DFT results

Q: What does PBEsol give for tetragonal BaTiO₃ with a 180° domain wall parallel to (100) (at -1% biaxial strain across the polar axis) (remark: the same calculation in r2SCAN+rVV10 missed its lab check)?
A: The δDW (2ξ of tanh profile) is 2.2 angstrom.

Q: What does r2SCAN give for tetragonal KNbO₃ with a 180° domain wall parallel to (100) (at -3% biaxial strain across the polar axis) (remark: the same calculation in r2SCAN+rVV10 missed its lab check)?
A: The δDW (2ξ of tanh profile) is 2.0 angstrom.